{"compound": "hydroxylated m-HfO2(-111) (2.3 terminal + 2.3 bridging OH nm⁻²) after 4.6 nm⁻² OH → F exchanges", "system": "one impact of a neutral 25 eV Ar atom, incident along the normal, aimed at a point 0.1 Å from the highest Hf atom, on a line that passes 1.88 Å from F 0.6 Å above the top and 0.10 Å from Hf 0.4 Å below the top, slab at 0 K, depths below the host's highest atom, negative above it", "method": "r²SCAN molecular dynamics", "remark": "the total energy wasn't well conserved; one trajectory, not a mean", "gain in potential energy (at 39.4 fs) [eV]": 2.90, "gain in potential energy (at 48.5 fs) [eV]": 3.18, "gain in potential energy (at 57.4 fs) [eV]": 4.16, "gain in potential energy (at 66.3 fs) [eV]": 5.01, "gain in potential energy (at 108.6 fs) [eV]": 9.66, "gain in potential energy (at 360.6 fs) [eV]": 6.17}